{"formula": "the gas-phase protolysis ReF6 + HCOOH → Re(HCOO)F5 + HF", "xc": "ωB97X-D3(BJ)", "reacting Re-F bond length in reactant 1 [angstrom]": 1.82, "Mayer bond index for the Re-F bond that reacts in the first reactant": 1.07, "first reactant's Hirshfeld charge on rhenium [e]": 0.92, "r(H-O) for the reacting bond of reactant 2 [angstrom]": 0.97, "H-O Mayer BO (reacting bond, reactant 2)": 0.95}